crystal & symmetry & system & functional & volume [Å³ per atom] \\
\hline
Al2AsSb & P3m1 & +1% biaxial strain in the (0001) plane & LDA+SOC & 26 \\
Ti8Mo2NiPt & I4/mmm & - & r2SCAN+rVV10 & 16 \\
CdY2ScN & P4/mmm & - & vdW-DF2 & 22 \\
monoclinic K3MgCoBiO6 & C2 & - & PBEsol & 13 \\
Tl2NaIrF6 & Fm-3m & - & r2SCAN & 15 \\
tetragonal LiLa2AuO2Se2 & P-4m2 & (001) in-plane biaxial strain of +1.6% & r2SCAN+D3(BJ)-ATM & 19 \\
hexagonal Ti4C2GeAl & P-6m2 & - & PBEsol & 13 \\
hexagonal Ti3C2Ge & P63/mmc & - & r2SCAN & 12 \\